DFT results

[hybrid DFT (HSE06)] Sc3Zr in P-6m2, (11-20) surface, 4.9 Å film: work function = 3.16 eV